According to r2SCAN, a 2D sheet of tin disulfide (SnS2) (+4.5% biaxial strain in its plane) has an average nearest-neighbor distance of 2.622 Å, a z_max − z_min of the atomic positions of 2.809 Å, a minimum distance from Sn to its nearest neighbors of 2.622 Å and a distance from tin to the furthest atom in its first coordination sphere of 2.622 Å. At the PBE+D3 level, BiGa2N3 (Imm2) shows a formation enthalpy of 0.02 eV/atom. At the PET-OMat-S (machine-learned potential) level, monoclinic Bi2Sn2Ni3 (C2/m) shows a lowest optical phonon frequency at Γ (imaginary shown as negative) of 69.55 1/cm. According to r2SCAN, Hf3ZrO8 (Cmmm) has a distance from zirconium to the furthest atom in its first coordination sphere of 2.200 Å. According to PBE, cubic Co2Hf (Fd-3m) (remark: doubtful) has a total magnetic moment per atom of 0.19 μB per atom. At the SevenNet-l3i5 (machine-learned potential) level, ScBiAl2O6 (R3) (+3% biaxial strain in the (0001) plane, other dimensions held) shows an E_strained − E_unstrained of 25.26 meV per atom and an average in-plane stress (tensile positive) of 11.80 GPa. According to PBEsol, tetragonal TiNbCSi (P4/mmm) has a density of states within about 0.2 eV of the Fermi energy of 0.447 states/eV per atom and a mean Fermi speed of 4.803 10⁵ m/s. According to HSEsol, Co4GeSi3 (R3) (at 6 GPa) has a theoretical band gap of 0.00 eV.